DFT results

Task: estimate the r²SCAN result for Ca₃Na₂Si₃O₁₀ in C2/c, no. 15.
Answer: r2SCAN-calculated gap in the absence of spin-orbit effects 5.16 eV